formula; symmetry; method; remark; calculated band gap E_g [eV]
Cs2CaH2F2; I4/mmm; HSE06; -; 4.6
NaK₂AsCl₆; R3̄; HSE06; -; 4.2
Gd(TeO3)F; P21/m; r2SCAN; -; 3.6
YCaLiS₃; C2/m; HSE06; -; 2.5
Nb₅Se₈; C2/m; r2SCAN; -; 0.0
MnRb₂CsH₆; Fm3̄m; HSE06; -; 2.0
FeSO₃; R3̄; HSE06; -; 4.1
GaCoNd₃S₇; P6₃; HSE06; 4f levels left out; 2.0
Y4SnTe2Se; P2/m; HSE06; -; 0.0
SrCaSn6; P-6m2; r2SCAN; -; 0.0
Ga₄ZnBa₂Si₃; P4̄m2; r2SCAN; -; 0.0
K3LaP2S8; P21/c; HSE06; -; 3.5
PuAgTlCl₆; P3̄1c; HSE06; -; 1.5
DyAsSe; Pnma; HSE06; 4f levels left out; 0.0
AgEuP₄O₁₂; P2₁/c; HSE06; -; 2.3
Y₆Ge₃TeS₂; C2/m; HSE06; -; 0.0